Formula	Case	Theory	Remark	Result
WSi2	step along [1-11] on the (110) surface, C11b structure, unreconstructed, one layer high, from the vicinal (4 3 -1) surface with terraces 13.7 Å wide, lowest-energy edge termination in PBEsol at midway chemical potentials, whose least coordinated atom is Si with 5 neighbours, stoichiometric	RPBE on rescaled PBEsol geometries	the same calculation in r2SCAN+rVV10 missed its lab check	formation energy per step-edge period 288 meV; E_step per unit length 63.0 meV/Å
CH₃OH(ads) → CH₃O(ads) + H(ads) on Mo(110) at a CO precoverage of 7.1 nm⁻²	1.12 nm² surface supercell	harmonic transition-state theory on optB88-vdW//rev-vdW-DF2	the same calculation in rev-vdW-DF2 missed its lab check on clean surfaces' barriers; the barrier may be too high, as the path starts above the reactants' lowest state; any barrier to entering the layer is left out	log10 of the reactive uptake coefficient at 300 °C, excluding site blocking by the layer 0.0
bare tetragonal SrTiO3(001), TiO2-ended	ordered monolayer of the phosphonic acid C12H27O3P (R-PO(OH)2 → RPO3H* + H*, R = dodecyl, H* on a surface anion), 3.3 molecules per nm², 1 per cell	rev-vdW-DF2	this kind of calculation missed its lab check; such changes were mostly too negative	work function shift ΔΦ on coating (vacuum-level step, excluding band bending) -0.90 eV
fluorinated α-Al₂O₃(0001) with 5.1 terminal and 5.1 bridging F per nm²	etch step *AlF + *O + HF(g) → *AlF-F + *O-H (HF splitting its H-F bond), at a site with one Al that starts bonded to O at 1.78, O at 1.80, O at 1.88, O at 1.92, O at 1.97 and F at 1.89 Å, 1.37 nm² cell	rev-vdW-DF2//r²SCAN+rVV10	not checked against measurements; an adsorbed atom ends beneath the surface; other bonds change too	reaction energy from separated reactants to product at the most favorable site found 0.73 eV
a-InGaZnO₄ (6.9 OH/nm²)	surface Ga atom (bonded to 4 O, and to N of the adsorbate; 1.0 Å below the adsorbate-free surface's top heavy atom) beside the adsorbed product of the step O-Zr(NMe2)3* + H2O → O-Zr(NMe2)2(OH)* + HNMe2 (earlier: Zr(NMe2)4 binds at O-H and loses NMe2 as HNMe2), areal coverage of 0.86 per square nanometer	PBEsol ΔSCF on r²SCAN+rVV10 geometries	its lab check passed, but had no case like this; one small patch, and a learned potential made the glass; the surface is metastable, as it has a lower form; the product may have lower forms	E_B(Ga 2p3/2) − E_B(substrate Ga 2p3/2) 0.08 eV
a 6-atom Mn cluster on monolayer MoSe2	lowest form found, unreacted with the surface	rev-vdW-DF2	the same calculation in r2SCAN+rVV10 missed its lab check; rests on an intact structure that is metastable against reacting with the surface; its magnetic state differs between methods	splitting energy into 4-atom + 2-atom adsorbed clusters 2.46 eV; splitting energy into 3-atom + 3-atom adsorbed clusters 2.31 eV
amorphous indium gallium zinc oxide with an atomic ratio of In:Ga:Zn = 3:2:1	O atom (neighbours Ga at 1.85 Å (which has 4 O), Zn at 1.92 Å (5 O), In at 2.39 Å (5 O), In at 2.43 Å (6 O)), non-defective cell, melt-quench realization 8, spectrum broadened by 1 eV, photon energies calibrated using the experimental ZnO peak	r²SCAN with a full core hole	not checked against measurements; a learned potential made the glass	O K-edge absorption intensity at the top of peak 1 of 3 (as a cross section) 0.83 Mb; maximum cross-section σ_max of O K-edge absorption peak 2 of 3 0.86 Mb; O K-edge XAS peak height (absolute cross section, 3rd of 3 peaks) 0.83 Mb
gas-phase dissociative electron attachment e⁻ + LaPhCl2 → LaPhCl⁻ (rearranged) + Cl	-	PBE0-D3(BJ)//ωB97X-D3(BJ)	not checked against measurements	thermochemical threshold at 0 K 4.41 eV